First-principles data

At the r2SCAN meta-GGA level, hexagonal AgMgDy (P-62m, hexagonal) shows a nearest-neighbour Mg–Ag distance of 2.79 Å and a nearest-neighbour Dy–Ag distance of 3.10 Å.
According to r2SCAN meta-GGA, YbPtAs (P63/mmc) has a nearest-neighbour Pt–As distance of 2.45 Å, a nearest-neighbour Yb–As distance of 3.12 Å and a nearest-neighbour Yb–Pt distance of 3.12 Å.
At the r2SCAN+U level, GaMoO2 (P2/c) shows a nearest-neighbour Ga–O distance of 2.05 Å and a nearest-neighbour Mo–O distance of 2.12 Å.
At the r2SCAN meta-GGA level, orthorhombic GaAuV4 (Cmmm, orthorhombic) shows a NN V–V separation of 2.55 Å, a nearest-neighbour V–Ga distance of 2.69 Å and a nearest-neighbour V–Au distance of 2.70 Å.
According to r2SCAN meta-GGA, rhombohedral Zr4PaS8 (R-3m, rhombohedral) has a nearest-neighbour Zr–S distance of 2.56 Å and a nearest-neighbour Pa–S distance of 2.68 Å.
At the r2SCAN meta-GGA level, tetragonal MoSnMgO6 (P42nm, tetragonal) shows a nearest-neighbour Mo–O distance of 1.89 Å, a nearest-neighbour Sn–O distance of 2.05 Å and a nearest-neighbour Mg–O distance of 2.08 Å.
According to r2SCAN meta-GGA, monoclinic InAu6Y2 (C2/m, monoclinic) has a NN Au–Au separation of 2.85 Å, a nearest-neighbour Au–In distance of 2.94 Å and a nearest-neighbour Y–Au distance of 2.98 Å.
At the r2SCAN+rVV10 level, rhombohedral BaNa4P2 (R-3m, rhombohedral) shows a nearest-neighbour Na–P distance of 2.81 Å and a nearest-neighbour Ba–P distance of 3.48 Å.
At the r2SCAN+U level, orthorhombic FeZnSiO4 (Cmcm, orthorhombic) shows a nearest-neighbour Si–O distance of 1.63 Å, a nearest-neighbour Zn–O distance of 1.92 Å and a nearest-neighbour Fe–O distance of 2.07 Å.
According to r2SCAN meta-GGA, hexagonal W2Sc (P63/mmc, hexagonal) has a NN W–W separation of 2.65 Å and a nearest-neighbour Sc–W distance of 3.10 Å.
According to r2SCAN meta-GGA, tetragonal ScY3La12 (P4/mmm, tetragonal) has a NN La–La separation of 3.68 Å, a nearest-neighbour La–Sc distance of 3.68 Å and a nearest-neighbour La–Y distance of 3.74 Å.
According to r2SCAN meta-GGA, tetragonal AlGaZnTa (I-4m2, tetragonal) has a nearest-neighbour Ta–Al distance of 2.66 Å and a nearest-neighbour Zn–Ga distance of 2.66 Å.
At the r2SCAN meta-GGA level, orthorhombic RhCdHoO4 (Imma, orthorhombic) shows a nearest-neighbour Rh–O distance of 2.08 Å, a nearest-neighbour Cd–O distance of 2.12 Å and a nearest-neighbour Ho–O distance of 2.21 Å.
At the r2SCAN+rVV10 level, monoclinic Pu2ThRb3Se6 (C2/m, monoclinic) shows a nearest-neighbour Th–Se distance of 2.93 Å, a nearest-neighbour Pu–Se distance of 2.99 Å and a nearest-neighbour Rb–Se distance of 3.42 Å.
At the r2SCAN+rVV10 level, rhombohedral SnPaCl6 (R-3, rhombohedral) shows a nearest-neighbour Pa–Cl distance of 2.65 Å and a nearest-neighbour Sn–Cl distance of 2.82 Å.
At the r2SCAN+rVV10 level, rhombohedral HgNa4P2 (R-3m, rhombohedral) shows a nearest-neighbour Hg–P distance of 2.38 Å and a nearest-neighbour Na–P distance of 2.87 Å.